DFT results

* CH₃F (space group P2₁/c, no. 14), at a pressure of 2 GPa: HSE06+D3(BJ) (remark: doubtful: the cells may differ in a second way, such as a distortion that only some of them made, so their differences needn't come from the stated change) electron band mass 0.99 m_0
* C₃₂H₂₂O₂ (space group P2₁/c, no. 14), at a pressure of 2 GPa: SCC-DFTB+LJ (tight binding) (remark: doubtful) electron band mass 5.87 m_0
* LaAlB₂O₆ (space group R3̄, no. 148): HSE (remark: doubtful) electron band mass 2.27 m_0
* Cu₂ZnSiSSe₃ (space group Cm, no. 8): r²SCAN electron band mass 0.15 m_0
* RaPbCl₆ (space group R3̄, no. 148), constrained to the RaSnCl₆ lattice: HSE electron band mass 0.64 m_0
* AgBC₄N₄ (space group P4̄3m, no. 215): GGA-PBEsol electron band mass 2.76 m_0
* MgScInSiO₆ (space group R3, no. 146): mBJ electron band mass 0.52 m_0
* Ca₃STe₂ (space group P3̄m1, no. 164): M06-SX electron band mass 0.35 m_0
* Ca₂CdTe₃ (space group Immm, no. 71): HSE electron band mass 0.63 m_0
* NaCuH₂S₂ (space group Pm, no. 6): r²SCAN (remark: doubtful) electron band mass 0.36 m_0
* NaCdCO₃F (space group P6̄m2, no. 187): GGA-PBEsol electron band mass 0.43 m_0
* CH7P7O4 (space group Pc): mTASK electron band mass 3.29 m_0
* Ag₃AsS₄ (space group Pmn2₁, no. 31), shear strain of +2.25% between the [100] and [010] directions: MS-B86bl electron band mass 0.16 m_0
* Ta₂Se₅ (space group C2/c, no. 15): r²SCAN (remark: doubtful: the gap is so narrow that the bands may be inverted) electron band mass 0.18 m_0
* Pb₂Mg₂SSe₃ (space group P4mm, no. 99), (110) in-plane biaxial strain of +1.5%: GLLB-SC electron band mass 0.24 m_0
* Li₂InNiF₈ (space group Cmmm, no. 65), at a pressure of 3 GPa: r²SCAN (remark: doubtful) electron band mass 3.05 m_0
* Al₃BP₃Sb (space group Amm2, no. 38): GGA-PBEsol electron band mass 0.33 m_0
* Al6N5As (space group R3), -0.5% biaxial strain in the (0001) plane: r²SCAN electron band mass 0.27 m_0
* C₆H₄IN₃ (space group Fdd2, no. 43): rVV10 (remark: doubtful) electron band mass 1.44 m_0
* Mg3PbZn2S6 (space group P1): GGA-PBEsol electron band mass 0.85 m_0
* Sc₂YAlO₆ (space group R3̄, no. 148): GGA-PBEsol electron band mass 1.74 m_0
* LiNbCoAl (space group F-43m): mBJ electron band mass 0.23 m_0
* chalcopyrite MgSiP₂ (space group I4̄2d, no. 122), +1% uniaxial deformation along [100]: r²SCAN electron band mass 0.35 m_0
* La₄PdO₇ (space group C2/m, no. 12): GGA-PBEsol electron band mass 0.47 m_0
* AsCl₅ (space group C2/m, no. 12), at a pressure of 0.5 GPa: rev-vdW-DF2 electron band mass 0.44 m_0
* inverse spinel Mg2TiO4 (space group Imma), -3% biaxial strain in the (010) plane: GGA-PBEsol (remark: doubtful) electron band mass 1.62 m_0
* BAl3P3As (space group P3m1): mBEEF electron band mass 0.23 m_0
* KHgN₃O₆ (space group R3, no. 146): BEEF-vdW electron band mass 0.42 m_0
* W3Se3S2Te (space group Cm), +6.75% shear strain between [100] and [010]: GFN1-xTB (tight binding) (remark: doubtful: it relaxed to a cell whose proportions differ from the given one's by over 8%) electron band mass 0.55 m_0
* W2S3Se (space group Cm), +2.4% biaxial strain in the (100) plane, other dimensions held: r2SCAN+rVV10 (remark: doubtful) electron band mass 0.42 m_0
* C₇H₃F₂N (space group P2₁/m, no. 11): optB88-vdW electron band mass 2.63 m_0
* PbHg₄S₅ (space group I4̄m2, no. 119): r²SCAN electron band mass 0.15 m_0